With r²SCAN+rVV10, we obtain for In$_\text{Ti}$ (site 3 of 3) in monoclinic PbTi$_3$O$_7$ (space group P2$_1$/m) (1-in-12 replacement) (remark: doubtful: it includes the strain energy of another functional's geometry) a substitution energy of 6.52 eV. Calculations on Y3Pt2Zn9 (space group C2/m) with vdW-DF yield a density of states within about 0.4 eV of the Fermi level of 0.476 states/eV per atom. With LDA, we obtain for a neutral Ni vacancy in VNi2Zn (space group P4/mmm) (32-atom cell, from the pure elements) (remark: doubtful: it includes the strain energy of another functional's geometry) a formation energy of 2.27 eV. With PBEsol, we obtain for O$_\text{i}$ (q = 0) in cubic ScNbCo$_4$ (space group F-43m) (24 atoms per supercell, pure elements as reference) a formation energy of -1.71 eV. Calculations on Ag4InBi (space group F-43m) with WC yield a calculated gap between filled and empty levels of 0.000 eV. With r²SCAN-L, we obtain for NbSnTeS2Se (space group Cm) (remark: doubtful: it includes the strain energy of another functional's geometry) a formation energy of -0.59 eV/atom. With HSE12s, we obtain for V5Cr3 (space group P4/mmm) a density of states within about 0.2 eV of the Fermi level of 0.988 states/eV per atom. Calculations on orthorhombic TaNbVW$_9$ (space group Imm2) with r²SCAN yield a density of 17.16 g/cm³, a mean distance to the nearest neighbour of 2.724 Å, a lattice constant a of 4.488 Å, a lattice constant b of 6.347 Å, a lattice constant c of 13.45 Å and a mean distance from V to its 8 nearest neighbours of 2.723 Å. With TM, we obtain for a (001) slab of monoclinic YS$_2$ (space group P2$_1$/c) (11.6 Å thin film) a calculated band gap of 1.56 eV. Calculations on hexagonal Sc$_3$FeGa$_3$Sn$_2$ (space group P-62m) with PBEsol+DMFT yield a largest lasting moment of a d shell in the paramagnet of 0.279 μB, a largest instantaneous moment of a d shell of 1.747 μB and a mass enhancement of the quasiparticles of 1.115. With PBEsol, we obtain for monoclinic ThPo$_2$Br$_2$ (space group C2/m) a lattice constant a of 7.224 Å, a lattice constant b of 14.36 Å, a lattice constant c of 7.485 Å, a density of 7.710 g/cm³, a mean distance to the nearest neighbour of 2.951 Å and a β of the conventional cell of 116.0 °. Calculations on V$_\text{Zn}$ (q = 0) in hexagonal ZrZn$_3$ (space group P6$_3$/mmc) (supercell size: 24 atoms, chemical potential limit: Zn-rich) with r²SCAN+SOC yield a formation energy of 1.57 eV.